Compound & Case & Method & Remark & Result \\
\hline
added Bi atom in a-Al$_2$O$_3$ & mean over the most stable site of each cell & r2SCAN+rVV10 on r2SCAN geometries & not checked against measurements; a learned potential made the glass & (+3/+1) level relative to the valence band maximum 1.86 eV; (+1/0) level relative to the valence band maximum 2.92 eV; (0/−1) level relative to the valence band maximum 3.08 eV \\
amorphous SiO$_2$ surface with 4.1 OH nm⁻² & etch step (*O)2SiF(OH) + HF(g) + NH3(g) → (*O)SiF2(OH) + *OH + NH3(g) (HF breaking the Si-O back bond, with NH3 as the proton's relay), site with one Si atom initially bonded to one F (1.59 Å) and three O (1.59, 1.61, 1.63 Å), 1.45 nm² surface cell & r2SCAN+rVV10 & one patch of a glass that a learned potential made; one site of one small amorphous model; the reference surface relaxed to a lower form; the surface is metastable, as it has a lower form & new silicon–fluorine bond length in the product 1.58 Å; new oxygen–hydrogen bond length in the product 0.96 Å \\
amorphous InGaZnO4 & Zn atom (neighbours O at 1.89, 1.95 and 2.04 Å; H at 1.74 Å; nearest metal Ga at 3.02 Å; 1.74 Å from the defect) at an O vacancy holding one H (charge -1; as H on metal; the missing O was bonded to 1 In and 2 Zn; nearest metals Zn at 1.9 Å, In at 2.2 Å, Zn at 2.4 Å, Ga at 3.0 Å and Zn at 3.5 Å) & r2SCAN ΔSCF & not checked against measurements; a learned potential made the glass; metals trap two of the electrons, and in HSE06 such forms are almost never as stable as charge +1; without the cell's charged background, about 0.2 eV higher per unit of positive charge & Zn 2p chemical shift in binding energy, referenced to the average of all Zn sites in the defect-free film 0.20 eV \\
Pca2₁ ZrO$_2$ with La on 12.5% and Ta on 12.5% of the cation sites & at zero stress, single quasirandom Zr$_{24}$La$_4$Ta$_4$O$_{64}$ supercell without domain walls, tensor axes: 1 long axis, 3 along P (P = 0 in fluorite) & r2SCAN+rVV10 & not checked against measurements; the polar phase is strongly distorted & elastic constant C$_{44}$ 61 GPa; elastic constant C$_{55}$ 15 GPa; elastic constant C$_{66}$ 62 GPa \\
a free-standing (001) film of 4 cation layers cut from tetragonal (P42/nmc) ZrO2 & indexed on a 3.6 × 3.6 × 5.2 Å cell, with 2 H2O taken up on each face per 26 Å² cell & r2SCAN+rVV10 & not checked against measurements; the film left that phase as it relaxed, and what it became depends on the search & cation interlayer distance d_1,2, counted from the surface and averaged over the two sides of the slab 2.551 Å; cation interlayer distance d_2,3, counted from the surface and averaged over the two sides of the slab 2.543 Å \\
the gas-phase dissociative ionization e⁻ + nOctSH → CH3CH2CH2CH2CH2CH2CH2 + CH2SH⁺ + 2 e⁻ & parent molecule: 1-octanethiol & CCSD(T)//ωB97X-D3(BJ) & not checked against measurements & thermochemical threshold E$_{th}$(0 K) 11.06 eV \\
alpha-alumina & point defect Mn$_{Al}$, lowest formation energy configuration for each q & r²SCAN & the supercell may bias an open shell's anisotropy; not checked against measurements & lowest eigenvalue of the elastic dipole tensor in charge state +1, with the Fermi level at the VBM (positive for lattice expansion) -0.5 eV; P$_2$ (principal elastic dipole components ordered P$_1$ ≤ P$_2$ ≤ P$_3$, positive = expansive), q = +1, E$_F$ = E$_{VBM}$ -0.5 eV; most positive principal value of the elastic dipole tensor for charge state +1, Fermi level pinned at the VBM (positive for an expansive defect) 7.7 eV \\
one CO molecule on free-standing monolayer h-BN with a ten-atom hole (two fused rings) whose 8 rim atoms each carry one H & the relaxed defect's two sides differ, and one is called the upper & rev-vdW-DF2 on r2SCAN+rVV10 geometries & r2SCAN+rVV10 missed its lab check on the few such cases measured & adsorption energy (in its physisorption well on the upper side, negative if bound) -0.130 eV \\
pristine (111) facet of Ag & ordered monolayer of the phosphonic acid C10H6F17O3P (R-PO(OH)2 → RPO3H* + ½ H2, R = 1H,1H,2H,2H-perfluorodecyl), grafting density 3.47 molecules/nm², 1 per simulation cell & BEEF-vdW on rev-vdW-DF2 geometries & not checked against measurements & grafting energy per molecule from the vapour onto the ungrafted surface (favourable when negative) -1.58 eV; work function of the unfunctionalized surface 4.68 eV \\
ring cleavage of surface-bound cyclo[C(CH$_3$)(O)CHCHCHCHCH] to give the open-chain species CH$_3$C(O)CHCHCHCHCH* on Mo(110) & - & RPBE//rev-vdW-DF2 & - & E$_a$ from the adsorbed reactant 0.54 eV \\
W substituting for Ir at the Σ3 (112)[1-10] symmetric tilt grain boundary in CsCl-type IrAl & substituting on the most open Ir site, one solute atom per 0.88 nm² & r²SCAN & not checked against measurements & segregation energy from substitutional solution in the IrAl bulk (negative when the solute is bound) -0.25 eV \\
interstitially incorporated H$_2$ molecule in amorphous indium-zinc oxide (In:Zn molar ratio of 5:1) & averaged over sites lining the voids & HSE06 (relaxed in HSE06) + transition-state theory with r2SCAN prefactors & a learned potential made the glass; not checked against measurements & common logarithm of the H$_2$ jump rate over the lowest barrier, per second, 100 °C, charge state 0 0.5; common logarithm of the H$_2$ jump rate over the lowest barrier, per second, 250 °C, charge state 0 3.9; common logarithm of the H$_2$ jump rate over the lowest barrier, per second, 400 °C, charge state 0 5.8 \\